Sb-doped Ru(0001) (one substitutional Sb in the topmost layer)
functional: RPBE on rescaled rev-vdW-DF2 geometries
remark: the same calculation in rev-vdW-DF2 missed its lab check on pure metals
substitution energy (Sb taken from gaseous SbH3 minus 3/2 H2, Ru returned to solid Ru): -2.65 eV
segregation energy (from the like site 4.2 Å deep, negative if this site is favored): -2.61 eV

Ru in place of one Ti atom 1.0 Å below the Si-terminated C54-TiSi2(111) surface, axes a < b < c
functional: rev-vdW-DF2
remark: this method missed its lab check on pure metals; the clean surface is partly reconstructed
substitution energy (Ru taken from solid Ru, Ti returned to solid Ti): -0.03 eV
segregation energy (from the like site 4.7 Å deep, negative if this site is favored): -0.77 eV

Rh(100) with one Rh atom 1.8 Å below the surface replaced by P
functional: rev-vdW-DF2
remark: this method missed its lab check on pure metals; metastable, as the impurity lies lower away from the site
substitution energy (P taken from gaseous PH3 minus 3/2 H2, Rh returned to solid Rh): -0.77 eV
segregation energy (from the like site 3.7 Å deep, negative if this site is favored): -0.40 eV

Cu(100) with one Cu atom 1.8 Å below the surface replaced by Ga
functional: rev-vdW-DF2
remark: this method missed its lab check on pure metals
substitution energy (Ga taken from gaseous GaH3 minus 3/2 H2, Cu returned to solid Cu): -1.78 eV
segregation energy (from the like site 5.4 Å deep, negative if this site is favored): 0.10 eV